Relaxed structures from a DFT study of CH3NCH2 adsorbed on Si-terminated TaSi2(10-12) precovered with 11.8 Si per nm²

They can include metastable forms and reference structures, such as a clean host or a free molecule. Learned potentials proposed many of the starting structures, and made any amorphous part.

A slab (Si78Ta27), relaxed in rev-vdW-DF2 with the first 45 atoms held:
105
Lattice="14.3049 0 0 -4.6427 10.6756 0 0 0 22.5" pbc="T T F"
Si 10.787 1.638 6
Si 6.519 2.264 6.038
Si -0.298 5.197 6
Si 9.74 5.822 6.038
Si 2.923 8.755 6
Si -1.344 9.381 6.038
Si 13.721 0.529 6.488
Si 2.636 4.087 6.488
Si 5.857 7.646 6.488
Ta 8.317 0.564 6.88
Si 4.068 1.101 6.86
Ta 11.538 4.123 6.88
Si 7.289 4.66 6.86
Ta 0.454 7.681 6.88
Si 10.509 8.218 6.86
Ta 0.257 3.004 7.31
Ta 3.478 6.563 7.31
Ta 6.698 10.121 7.31
Ta 1.67 0.107 7.74
Ta 4.891 3.665 7.74
Ta 8.112 7.224 7.74
Si 9.069 3.049 7.759
Si -2.015 6.607 7.759
Si 1.205 10.166 7.759
Si 12.182 1.921 8.132
Si 1.098 5.48 8.132
Si 4.319 9.038 8.132
Si 6.761 2.045 8.581
Si 2.493 2.671 8.62
Si 9.981 5.604 8.581
Si 5.714 6.229 8.62
Si -1.103 9.162 8.581
Si 8.935 9.788 8.62
Si 9.695 0.936 9.069
Si -1.389 4.494 9.069
Si 1.831 8.053 9.069
Si 0.042 1.508 9.442
Si 3.263 5.067 9.442
Si 6.483 8.625 9.442
Ta 4.291 0.971 9.461
Ta 7.512 4.53 9.461
Ta 10.733 8.088 9.461
Ta 10.536 3.411 9.891
Ta -0.548 6.97 9.891
Ta 2.672 10.528 9.891
Si 5.048 3.465 10.302
Si 8.244 7.004 10.287
Ta 4.082 7.638 10.335
Si -2.828 10.559 10.284
Ta 11.937 0.521 10.356
Ta 0.862 4.088 10.357
Si 8.185 2.293 10.718
Si 11.392 5.867 10.668
Si 0.305 9.413 10.7
Si 2.75 2.481 11.149
Si 5.97 6.02 11.135
Si 9.188 9.605 11.14
Si 12.788 3.101 11.196
Si 4.904 10.146 11.181
Si 1.688 6.65 11.287
Si 8.892 4.882 11.64
Si 5.674 1.346 11.652
Si -2.157 8.422 11.655
Ta 3.551 4.951 12.016
Ta 0.325 1.405 12.055
Si 10.366 1.938 12.149
Si -0.737 5.5 12.136
Ta 6.769 8.495 12.099
Si 2.452 9.025 12.104
Ta 9.72 7.375 12.333
Ta 3.222 0.228 12.361
Ta 6.518 3.801 12.413
Ta 11.105 4.502 12.84
Ta 7.856 0.886 12.929
Si 4.264 7.373 12.946
Ta 0.05 8.05 12.948
Si 12.127 0.294 13.02
Si 1.209 3.901 12.989
Si 4.193 2.652 13.226
Si -3.68 9.731 13.247
Si 7.401 6.178 13.294
Si 0.862 10.456 13.64
Si 12.88 2.659 13.651
Si 8.943 3.26 13.689
Si -2.436 6.874 13.701
Si 5.282 10.186 13.655
Si 1.926 1.704 14.194
Si 5.142 5.203 14.225
Si 8.484 8.7 14.345
Si 2.351 7.957 14.422
Si 0.193 5.849 14.494
Si 2.554 5.552 14.623
Si 9.352 6.333 14.725
Si 6.016 7.665 14.719
Si 13.909 0.508 14.771
Si 6.876 2.948 14.822
Si -1.272 9.799 14.765
Si -1.742 4.419 15.146
Si 6.8 0.73 15.45
Si 3.709 2.6 15.55
Si 3.772 9.704 15.458
Si 10.157 4.269 15.583
Si -1.26 7.593 15.589
Si 4.606 0.495 16.346
Si 4.007 4.83 16.362

A slab (Si78Ta27), relaxed in rev-vdW-DF2 with the first 45 atoms held:
105
Lattice="14.3049 0 0 -4.6427 10.6756 0 0 0 22.5" pbc="T T F"
Si 10.787 1.638 6
Si 6.519 2.264 6.038
Si -0.298 5.197 6
Si 9.74 5.822 6.038
Si 2.923 8.755 6
Si -1.344 9.381 6.038
Si 13.721 0.529 6.488
Si 2.636 4.087 6.488
Si 5.857 7.646 6.488
Ta 8.317 0.564 6.88
Si 4.068 1.101 6.86
Ta 11.538 4.123 6.88
Si 7.289 4.66 6.86
Ta 0.454 7.681 6.88
Si 10.509 8.218 6.86
Ta 0.257 3.004 7.31
Ta 3.478 6.563 7.31
Ta 6.698 10.121 7.31
Ta 1.67 0.107 7.74
Ta 4.891 3.665 7.74
Ta 8.112 7.224 7.74
Si 9.069 3.049 7.759
Si -2.015 6.607 7.759
Si 1.205 10.166 7.759
Si 12.182 1.921 8.132
Si 1.098 5.48 8.132
Si 4.319 9.038 8.132
Si 6.761 2.045 8.581
Si 2.493 2.671 8.62
Si 9.981 5.604 8.581
Si 5.714 6.229 8.62
Si -1.103 9.162 8.581
Si 8.935 9.788 8.62
Si 9.695 0.936 9.069
Si -1.389 4.494 9.069
Si 1.831 8.053 9.069
Si 0.042 1.508 9.442
Si 3.263 5.067 9.442
Si 6.483 8.625 9.442
Ta 4.291 0.971 9.461
Ta 7.512 4.53 9.461
Ta 10.733 8.088 9.461
Ta 10.536 3.411 9.891
Ta -0.548 6.97 9.891
Ta 2.672 10.528 9.891
Si 5.048 3.465 10.302
Si 8.243 7.004 10.287
Ta 4.082 7.638 10.335
Si -2.828 10.559 10.284
Ta 11.938 0.521 10.356
Ta 0.862 4.088 10.357
Si 8.185 2.294 10.718
Si 11.392 5.867 10.668
Si 0.306 9.413 10.7
Si 2.75 2.48 11.149
Si 5.97 6.02 11.135
Si 9.188 9.606 11.14
Si 12.788 3.101 11.196
Si 4.904 10.146 11.181
Si 1.688 6.65 11.287
Si 8.892 4.882 11.639
Si 5.674 1.346 11.652
Si -2.157 8.421 11.655
Ta 3.55 4.952 12.016
Ta 0.325 1.405 12.056
Si 10.366 1.937 12.149
Si -0.737 5.499 12.137
Ta 6.768 8.495 12.099
Si 2.452 9.026 12.103
Ta 9.72 7.375 12.332
Ta 3.223 0.227 12.362
Ta 6.518 3.802 12.414
Ta 11.105 4.502 12.839
Ta 7.856 0.886 12.929
Si 4.262 7.375 12.945
Ta 0.051 8.049 12.948
Si 12.126 0.294 13.02
Si 1.209 3.901 12.989
Si 4.193 2.652 13.226
Si -3.68 9.731 13.246
Si 7.402 6.177 13.294
Si 0.862 10.456 13.64
Si 12.88 2.659 13.651
Si 8.943 3.26 13.688
Si -2.437 6.874 13.701
Si 5.281 10.186 13.655
Si 1.927 1.704 14.195
Si 5.139 5.204 14.226
Si 8.484 8.7 14.346
Si 2.35 7.954 14.422
Si 0.191 5.848 14.495
Si 2.553 5.551 14.627
Si 9.354 6.334 14.724
Si 6.016 7.665 14.718
Si 13.908 0.507 14.771
Si 6.876 2.947 14.822
Si -1.272 9.798 14.765
Si -1.743 4.418 15.146
Si 6.8 0.73 15.451
Si 3.711 2.604 15.55
Si 3.77 9.703 15.457
Si 10.155 4.268 15.582
Si -1.26 7.592 15.589
Si 4.605 0.495 16.344
Si 4.006 4.831 16.367

A slab (C2H5NSi78Ta27), relaxed in rev-vdW-DF2 with the first 45 atoms held:
113
Lattice="14.3049 0 0 -4.6427 10.6756 0 0 0 25" pbc="T T F"
Si 10.787 1.638 6
Si 6.519 2.264 6.038
Si -0.298 5.197 6
Si 9.74 5.822 6.038
Si 2.923 8.755 6
Si -1.344 9.381 6.038
Si 13.721 0.529 6.488
Si 2.636 4.087 6.488
Si 5.857 7.646 6.488
Ta 8.317 0.564 6.88
Si 4.068 1.101 6.86
Ta 11.538 4.123 6.88
Si 7.289 4.66 6.86
Ta 0.454 7.681 6.88
Si 10.509 8.218 6.86
Ta 0.257 3.004 7.31
Ta 3.478 6.563 7.31
Ta 6.698 10.121 7.31
Ta 1.67 0.107 7.74
Ta 4.891 3.665 7.74
Ta 8.112 7.224 7.74
Si 9.069 3.049 7.759
Si -2.015 6.607 7.759
Si 1.205 10.166 7.759
Si 12.182 1.921 8.132
Si 1.098 5.48 8.132
Si 4.319 9.038 8.132
Si 6.761 2.045 8.581
Si 2.493 2.671 8.62
Si 9.981 5.604 8.581
Si 5.714 6.229 8.62
Si -1.103 9.162 8.581
Si 8.935 9.788 8.62
Si 9.695 0.936 9.069
Si -1.389 4.494 9.069
Si 1.831 8.053 9.069
Si 0.042 1.508 9.442
Si 3.263 5.067 9.442
Si 6.483 8.625 9.442
Ta 4.291 0.971 9.461
Ta 7.512 4.53 9.461
Ta 10.733 8.088 9.461
Ta 10.536 3.411 9.891
Ta -0.548 6.97 9.891
Ta 2.672 10.528 9.891
Ta 11.943 0.507 10.335
Si 5.051 3.464 10.314
Si 8.243 7.029 10.289
Ta 4.08 7.632 10.332
Si -2.829 10.555 10.284
Ta 0.861 4.086 10.363
Si 8.173 2.285 10.678
Si 11.396 5.861 10.686
Si 0.299 9.412 10.707
Si 5.978 6.014 11.135
Si 9.201 9.603 11.142
Si 2.763 2.488 11.151
Si 12.795 3.091 11.191
Si 4.892 10.138 11.175
Si 1.685 6.652 11.3
Si 8.891 4.943 11.608
Si 5.664 1.352 11.665
Si -2.165 8.419 11.666
Ta 0.336 1.403 12.043
Ta 3.558 4.965 12.017
Si 10.433 1.869 12.089
Si -0.728 5.496 12.136
Ta 6.754 8.501 12.085
Si 2.447 9.008 12.091
Ta 3.216 0.231 12.367
Ta 6.518 3.816 12.434
Ta 9.698 7.386 12.379
Ta 7.85 0.865 12.91
Ta 11.084 4.471 12.891
Si 4.279 7.39 12.941
Si 12.13 0.282 12.989
Si 1.232 3.905 12.996
Ta 0.043 8.053 12.974
Si 4.197 2.66 13.24
Si 8.897 3.169 13.33
Si 7.415 6.205 13.307
Si -3.678 9.754 13.254
Si 12.922 2.672 13.637
Si 0.853 10.486 13.649
Si 5.286 10.201 13.654
Si -2.51 6.922 13.786
Si 1.953 1.733 14.196
Si 5.154 5.178 14.253
Si 8.387 8.836 14.287
Si 2.397 8.02 14.423
Si 0.23 5.842 14.527
Si 2.58 5.595 14.594
Si 6.027 7.681 14.73
Si 13.89 0.642 14.753
Si -1.261 9.877 14.798
Si 9.241 6.586 14.889
Si 7.197 3.145 14.952
Si -1.75 4.642 15.007
Si 9.61 4.318 15.263
Si 6.824 0.861 15.418
Si 3.77 9.798 15.454
Si 3.734 2.625 15.565
Si -1.2 7.671 15.585
Si 4.667 0.551 16.383
Si 3.995 4.855 16.372
N 12.007 4.255 16.595
H 10.674 2.575 16.733
C 10.67 3.686 16.729
H -0.475 4.657 17.564
H 10.207 4.017 17.678
C -1.441 4.174 17.77
H -1.251 3.123 18.057
H -1.909 4.69 18.625

A slab (C2H5NSi78Ta27), relaxed in rev-vdW-DF2 with the first 45 atoms held:
113
Lattice="14.3049 0 0 -4.6427 10.6756 0 0 0 25" pbc="T T F"
Si 10.787 1.638 6
Si 6.519 2.264 6.038
Si -0.298 5.197 6
Si 9.74 5.822 6.038
Si 2.923 8.755 6
Si -1.344 9.381 6.038
Si 13.721 0.529 6.488
Si 2.636 4.087 6.488
Si 5.857 7.646 6.488
Ta 8.317 0.564 6.88
Si 4.068 1.101 6.86
Ta 11.538 4.123 6.88
Si 7.289 4.66 6.86
Ta 0.454 7.681 6.88
Si 10.509 8.218 6.86
Ta 0.257 3.004 7.31
Ta 3.478 6.563 7.31
Ta 6.698 10.121 7.31
Ta 1.67 0.107 7.74
Ta 4.891 3.665 7.74
Ta 8.112 7.224 7.74
Si 9.069 3.049 7.759
Si -2.015 6.607 7.759
Si 1.205 10.166 7.759
Si 12.182 1.921 8.132
Si 1.098 5.48 8.132
Si 4.319 9.038 8.132
Si 6.761 2.045 8.581
Si 2.493 2.671 8.62
Si 9.981 5.604 8.581
Si 5.714 6.229 8.62
Si -1.103 9.162 8.581
Si 8.935 9.788 8.62
Si 9.695 0.936 9.069
Si -1.389 4.494 9.069
Si 1.831 8.053 9.069
Si 0.042 1.508 9.442
Si 3.263 5.067 9.442
Si 6.483 8.625 9.442
Ta 4.291 0.971 9.461
Ta 7.512 4.53 9.461
Ta 10.733 8.088 9.461
Ta 10.536 3.411 9.891
Ta -0.548 6.97 9.891
Ta 2.672 10.528 9.891
Ta 11.944 0.508 10.341
Si 5.051 3.462 10.313
Si 8.243 7.031 10.288
Ta 4.079 7.633 10.331
Si -2.83 10.553 10.287
Ta 0.862 4.084 10.357
Si 8.175 2.284 10.676
Si 11.394 5.862 10.682
Si 0.297 9.411 10.709
Si 5.979 6.013 11.134
Si 9.204 9.601 11.145
Si 2.762 2.486 11.15
Si 12.798 3.104 11.209
Si 4.894 10.139 11.177
Si 1.684 6.65 11.3
Si 8.89 4.945 11.601
Si 5.665 1.35 11.667
Si -2.164 8.412 11.669
Ta 3.562 4.966 12.013
Ta 0.329 1.403 12.057
Si 10.447 1.869 12.096
Si -0.732 5.495 12.128
Ta 6.748 8.491 12.082
Si 2.447 9.008 12.092
Ta 3.217 0.229 12.367
Ta 6.514 3.816 12.435
Ta 9.699 7.38 12.377
Ta 7.853 0.863 12.91
Ta 11.079 4.477 12.875
Si 4.279 7.389 12.941
Si 12.131 0.268 12.997
Si 1.246 3.909 12.981
Ta 0.045 8.05 12.977
Si 4.192 2.656 13.239
Si 8.894 3.173 13.305
Si 7.419 6.198 13.307
Si -3.673 9.741 13.265
Si 12.884 2.623 13.661
Si 5.284 10.193 13.657
Si 0.851 10.487 13.651
Si -2.505 6.896 13.79
Si 1.951 1.732 14.192
Si 5.158 5.173 14.259
Si 8.387 8.803 14.281
Si 2.403 8.03 14.427
Si 0.221 5.796 14.488
Si 2.581 5.61 14.579
Si 6.029 7.671 14.729
Si 13.904 0.563 14.776
Si -1.265 9.867 14.802
Si 9.241 6.568 14.898
Si 7.225 3.159 14.954
Si -1.704 4.522 15.013
Si 9.65 4.275 15.259
Si 6.824 0.873 15.413
Si 3.769 9.806 15.462
Si 3.723 2.628 15.563
Si -1.189 7.651 15.576
Si 4.667 0.554 16.378
Si 3.982 4.861 16.37
N 10.537 3.587 16.571
C 11.903 4.08 16.75
H 12.529 3.29 17.205
H 11.956 4.971 17.407
H 8.956 2.528 17.472
C 9.966 2.884 17.714
H 10.589 2.008 17.964
H 9.905 3.533 18.607

A slab (C2H5NSi78Ta27), relaxed in rev-vdW-DF2 with the first 45 atoms held:
113
Lattice="14.3049 0 0 -4.6427 10.6756 0 0 0 25" pbc="T T F"
Si 10.787 1.638 6
Si 6.519 2.264 6.038
Si -0.298 5.197 6
Si 9.74 5.822 6.038
Si 2.923 8.755 6
Si -1.344 9.381 6.038
Si 13.721 0.529 6.488
Si 2.636 4.087 6.488
Si 5.857 7.646 6.488
Ta 8.317 0.564 6.88
Si 4.068 1.101 6.86
Ta 11.538 4.123 6.88
Si 7.289 4.66 6.86
Ta 0.454 7.681 6.88
Si 10.509 8.218 6.86
Ta 0.257 3.004 7.31
Ta 3.478 6.563 7.31
Ta 6.698 10.121 7.31
Ta 1.67 0.107 7.74
Ta 4.891 3.665 7.74
Ta 8.112 7.224 7.74
Si 9.069 3.049 7.759
Si -2.015 6.607 7.759
Si 1.205 10.166 7.759
Si 12.182 1.921 8.132
Si 1.098 5.48 8.132
Si 4.319 9.038 8.132
Si 6.761 2.045 8.581
Si 2.493 2.671 8.62
Si 9.981 5.604 8.581
Si 5.714 6.229 8.62
Si -1.103 9.162 8.581
Si 8.935 9.788 8.62
Si 9.695 0.936 9.069
Si -1.389 4.494 9.069
Si 1.831 8.053 9.069
Si 0.042 1.508 9.442
Si 3.263 5.067 9.442
Si 6.483 8.625 9.442
Ta 4.291 0.971 9.461
Ta 7.512 4.53 9.461
Ta 10.733 8.088 9.461
Ta 10.536 3.411 9.891
Ta -0.548 6.97 9.891
Ta 2.672 10.528 9.891
Si 5.047 3.46 10.297
Si 8.255 7.007 10.301
Ta 4.076 7.646 10.345
Si -2.829 10.557 10.284
Ta 11.936 0.52 10.351
Ta 0.862 4.079 10.363
Si 8.176 2.287 10.714
Si 11.395 5.864 10.676
Si 0.304 9.41 10.689
Si 2.753 2.474 11.14
Si 5.954 6.024 11.138
Si 9.207 9.609 11.141
Si 12.787 3.086 11.201
Si 4.894 10.128 11.18
Si 1.679 6.637 11.285
Si 5.681 1.337 11.639
Si 8.908 4.878 11.632
Si -2.154 8.403 11.649
Ta 3.542 4.933 12.026
Ta 0.342 1.4 12.06
Si 10.318 1.953 12.119
Si -0.744 5.497 12.121
Ta 6.785 8.523 12.132
Si 2.422 9.052 12.099
Ta 3.248 0.228 12.343
Ta 6.512 3.793 12.399
Ta 9.72 7.38 12.391
Ta 11.125 4.468 12.828
Ta 7.846 0.881 12.943
Ta 0.034 8.042 12.948
Si 12.082 0.386 12.982
Si 1.194 3.884 13.005
Si 4.02 7.319 12.968
Si 4.207 2.63 13.222
Si 7.414 6.122 13.253
Si -3.587 9.757 13.261
Si 5.281 10.217 13.646
Si 0.852 10.442 13.637
Si 12.941 2.726 13.695
Si 8.939 3.278 13.696
Si -2.463 6.845 13.741
Si 8.552 8.966 14.103
Si 1.977 1.684 14.198
Si 5.151 5.153 14.239
Si 5.911 7.554 14.432
Si 0.2 5.815 14.457
Si 2.231 7.941 14.496
Si 13.942 0.619 14.738
Si 2.555 5.555 14.675
Si 6.892 2.959 14.841
Si 9.198 6.381 14.765
Si -1.324 9.814 14.769
Si -1.802 4.508 15.181
Si 3.717 9.697 15.391
Si 6.76 0.728 15.46
Si 3.762 2.567 15.563
Si 10.078 4.334 15.606
Si -1.225 7.592 15.573
N 8.349 7.96 15.713
C 6.901 7.826 16.077
Si 4.576 0.457 16.409
Si 4.021 4.791 16.388
H 10.226 8.477 16.565
H 6.568 8.739 16.601
H 6.76 6.959 16.747
C 9.17 8.406 16.869
H 8.828 9.39 17.224
H 9.082 7.669 17.682

A slab (C2H5NSi78Ta27), relaxed in rev-vdW-DF2 with the first 45 atoms held:
113
Lattice="14.3049 0 0 -4.6427 10.6756 0 0 0 25" pbc="T T F"
Si 10.787 1.638 6
Si 6.519 2.264 6.038
Si -0.298 5.197 6
Si 9.74 5.822 6.038
Si 2.923 8.755 6
Si -1.344 9.381 6.038
Si 13.721 0.529 6.488
Si 2.636 4.087 6.488
Si 5.857 7.646 6.488
Ta 8.317 0.564 6.88
Si 4.068 1.101 6.86
Ta 11.538 4.123 6.88
Si 7.289 4.66 6.86
Ta 0.454 7.681 6.88
Si 10.509 8.218 6.86
Ta 0.257 3.004 7.31
Ta 3.478 6.563 7.31
Ta 6.698 10.121 7.31
Ta 1.67 0.107 7.74
Ta 4.891 3.665 7.74
Ta 8.112 7.224 7.74
Si 9.069 3.049 7.759
Si -2.015 6.607 7.759
Si 1.205 10.166 7.759
Si 12.182 1.921 8.132
Si 1.098 5.48 8.132
Si 4.319 9.038 8.132
Si 6.761 2.045 8.581
Si 2.493 2.671 8.62
Si 9.981 5.604 8.581
Si 5.714 6.229 8.62
Si -1.103 9.162 8.581
Si 8.935 9.788 8.62
Si 9.695 0.936 9.069
Si -1.389 4.494 9.069
Si 1.831 8.053 9.069
Si 0.042 1.508 9.442
Si 3.263 5.067 9.442
Si 6.483 8.625 9.442
Ta 4.291 0.971 9.461
Ta 7.512 4.53 9.461
Ta 10.733 8.088 9.461
Ta 10.536 3.411 9.891
Ta -0.548 6.97 9.891
Ta 2.672 10.528 9.891
Ta 11.945 0.509 10.344
Si 5.052 3.462 10.313
Si 8.245 7.031 10.289
Ta 4.079 7.633 10.33
Si -2.832 10.552 10.288
Ta 0.862 4.083 10.357
Si 8.175 2.284 10.678
Si 11.395 5.86 10.682
Si 0.295 9.412 10.707
Si 2.763 2.486 11.149
Si 5.981 6.018 11.138
Si 9.203 9.6 11.15
Si 12.798 3.103 11.21
Si 4.894 10.139 11.177
Si 1.685 6.648 11.299
Si 8.887 4.944 11.6
Si 5.667 1.351 11.664
Si -2.168 8.411 11.671
Ta 3.566 4.966 12.014
Ta 0.328 1.401 12.058
Si 10.441 1.873 12.095
Si -0.737 5.491 12.125
Ta 6.75 8.492 12.083
Si 2.445 9.009 12.091
Ta 3.216 0.23 12.364
Ta 6.512 3.816 12.436
Ta 9.7 7.375 12.379
Ta 7.851 0.864 12.913
Ta 11.076 4.474 12.858
Si 4.28 7.391 12.939
Si 12.133 0.279 13.002
Si 1.247 3.905 12.979
Ta 0.046 8.052 12.973
Si 4.19 2.652 13.239
Si 8.897 3.179 13.316
Si 7.431 6.197 13.315
Si -3.669 9.736 13.273
Si 0.845 10.487 13.647
Si 12.891 2.65 13.678
Si 5.284 10.199 13.657
Si -2.522 6.871 13.821
Si 1.948 1.731 14.191
Si 5.159 5.187 14.262
Si 8.374 8.8 14.292
Si 2.393 8.021 14.42
Si 0.215 5.789 14.469
Si 2.577 5.601 14.572
Si 6.027 7.672 14.728
Si 13.907 0.573 14.773
Si -1.284 9.868 14.796
Si 7.162 3.131 14.938
Si 9.293 6.58 14.902
Si -1.736 4.562 15.026
Si 9.404 4.292 15.339
Si 6.799 0.85 15.425
Si 3.757 9.789 15.454
Si 3.719 2.625 15.565
Si -1.17 7.657 15.569
H 11.067 1.644 16.239
Si 4.637 0.544 16.389
Si 3.974 4.86 16.369
N 10.422 3.659 16.599
H 9.382 1.836 16.802
C 11.715 4.314 16.761
C 10.404 2.23 16.907
H 11.599 5.327 17.183
H 12.352 3.736 17.448
H 10.727 2.066 17.948

A slab (Si78Ta27), relaxed in rev-vdW-DF2 with the first 45 atoms held:
105
Lattice="14.3049 0 0 -4.6427 10.6756 0 0 0 25" pbc="T T F"
Si 10.787 1.638 6
Si 6.519 2.264 6.038
Si -0.298 5.197 6
Si 9.74 5.822 6.038
Si 2.923 8.755 6
Si -1.344 9.381 6.038
Si 13.721 0.529 6.488
Si 2.636 4.087 6.488
Si 5.857 7.646 6.488
Ta 8.317 0.564 6.88
Si 4.068 1.101 6.86
Ta 11.538 4.123 6.88
Si 7.289 4.66 6.86
Ta 0.454 7.681 6.88
Si 10.509 8.218 6.86
Ta 0.257 3.004 7.31
Ta 3.478 6.563 7.31
Ta 6.698 10.121 7.31
Ta 1.67 0.107 7.74
Ta 4.891 3.665 7.74
Ta 8.112 7.224 7.74
Si 9.069 3.049 7.759
Si -2.015 6.607 7.759
Si 1.205 10.166 7.759
Si 12.182 1.921 8.132
Si 1.098 5.48 8.132
Si 4.319 9.038 8.132
Si 6.761 2.045 8.581
Si 2.493 2.671 8.62
Si 9.981 5.604 8.581
Si 5.714 6.229 8.62
Si -1.103 9.162 8.581
Si 8.935 9.788 8.62
Si 9.695 0.936 9.069
Si -1.389 4.494 9.069
Si 1.831 8.053 9.069
Si 0.042 1.508 9.442
Si 3.263 5.067 9.442
Si 6.483 8.625 9.442
Ta 4.291 0.971 9.461
Ta 7.512 4.53 9.461
Ta 10.733 8.088 9.461
Ta 10.536 3.411 9.891
Ta -0.548 6.97 9.891
Ta 2.672 10.528 9.891
Si 5.049 3.464 10.302
Si 8.243 7.004 10.287
Ta 4.082 7.638 10.335
Si -2.829 10.559 10.284
Ta 11.938 0.521 10.356
Ta 0.861 4.088 10.357
Si 8.185 2.294 10.718
Si 11.392 5.867 10.668
Si 0.306 9.413 10.7
Si 2.75 2.481 11.149
Si 5.97 6.02 11.135
Si 9.188 9.605 11.14
Si 12.788 3.102 11.197
Si 4.903 10.147 11.181
Si 1.688 6.65 11.288
Si 8.892 4.883 11.64
Si 5.674 1.346 11.651
Si -2.157 8.422 11.655
Ta 3.552 4.951 12.016
Ta 0.325 1.405 12.056
Si 10.366 1.938 12.149
Si -0.738 5.5 12.135
Ta 6.768 8.495 12.099
Si 2.451 9.025 12.104
Ta 9.72 7.375 12.332
Ta 3.222 0.228 12.361
Ta 6.518 3.802 12.413
Ta 11.104 4.501 12.84
Ta 7.856 0.886 12.929
Si 4.263 7.374 12.946
Ta 0.05 8.049 12.948
Si 12.127 0.294 13.02
Si 1.212 3.9 12.987
Si 4.194 2.652 13.226
Si -3.68 9.731 13.247
Si 7.401 6.178 13.293
Si 0.861 10.456 13.64
Si 12.88 2.659 13.652
Si 8.942 3.26 13.689
Si -2.438 6.875 13.702
Si 5.282 10.186 13.655
Si 1.927 1.703 14.194
Si 5.142 5.204 14.226
Si 8.484 8.7 14.344
Si 2.351 7.957 14.423
Si 0.192 5.844 14.491
Si 2.554 5.553 14.622
Si 9.351 6.334 14.725
Si 6.016 7.665 14.719
Si 13.909 0.507 14.772
Si 6.875 2.949 14.823
Si -1.274 9.799 14.765
Si -1.743 4.419 15.146
Si 6.797 0.73 15.449
Si 3.771 9.707 15.458
Si 3.71 2.6 15.551
Si 10.156 4.269 15.583
Si -1.258 7.592 15.588
Si 4.604 0.494 16.348
Si 4.006 4.829 16.364
